lithium copper vanadate (LiCuVO₄) (space group Imma) (biaxially strained by -4.5% in the (010) plane) was studied in MACE-MPA-0 (machine-learned potential), where its ΔE vs. the undeformed cell equals 20.48 meV/atom and its average in-plane stress (tensile positive) equals -7.171 GPa. Within PET-OMat-S (machine-learned potential), SnSi3S8 (space group C2) (+1.8% shear strain between [010] and [001]) is found to have a ΔE vs. the undeformed cell of 0.555 meV/atom and a τ of 0.405 GPa. BaPbSn2O6 (space group P4/mmm) (-0.8% biaxial strain in the (001) plane) was studied in DFT (PBE), where its ΔE vs. the undeformed cell equals 1.847 meV/atom and its average in-plane stress (tensile positive) equals -2.348 GPa. Within DFT (PBE), InN₇Sc₆ (space group C2/m) ([010]–[100] shear strain: +2.25%) is found to have a ΔE vs. the undeformed cell of 2.880 meV/atom and a τ of 3.504 GPa. shandite (Ni₃Pb₂S₂) (biaxially strained by +1.5% in the (0001) plane) was studied in DFT (PBEsol), where its ΔE vs. the undeformed cell equals 2.488 meV/atom and its average in-plane stress (tensile positive) equals 1.646 GPa. N₂NbTi (space group P4/mmm) (under biaxial strain of -2.4% in the (001) plane, other dimensions fixed) was studied in PET-OMAD-S (machine-learned potential), where its ΔE vs. the undeformed cell equals 25.82 meV/atom and its average in-plane stress (tensile positive) equals -19.29 GPa. Within SevenNet-l3i5 (machine-learned potential), copper thiogallate (CuGaS₂) (space group R3̄m) (biaxially strained by +3% in the (0001) plane) is found to have a ΔE vs. the undeformed cell of 12.63 meV/atom and an average in-plane stress (tensile positive) of 4.085 GPa. Sc3InN4 (space group P4/mmm) (-1% uniaxial strain along [100]) was studied in DFT (PBEsol), where its ΔE vs. the undeformed cell equals 1.415 meV/atom and its uniaxial tensile stress (negative in compression) equals -3.746 GPa. LaAlO3 (space group Imma) (-1% biaxial strain in the (001) plane) was studied in PET-OMat-S (machine-learned potential), where its ΔE vs. the undeformed cell equals 2.777 meV/atom and its average in-plane stress (tensile positive) equals -4.075 GPa. Within MACE-MPA-0 (machine-learned potential), GaN₆Sc₂Y₃ (space group P3m1) (biaxially strained by +0.8% in the (112̄0) plane) is found to have a ΔE vs. the undeformed cell of 1.871 meV/atom and an average in-plane stress (tensile positive) of 2.834 GPa. cubic CsCdCl3 (space group Pm-3m) (+1.5% biaxial strain in the (001) plane) was studied in r2SCAN+D3(BJ), where its ΔE vs. the undeformed cell equals 2.385 meV/atom and its average in-plane stress (tensile positive) equals 1.043 GPa. Within GFN1-xTB (tight binding), ordered Ga₀.₇₅Al₀.₂₅N (space group Cm) (biaxially strained by -1% in the (010) plane) is found to have a ΔE vs. the undeformed cell of 1.604 meV/atom and an average in-plane stress (tensile positive) of -2.028 GPa.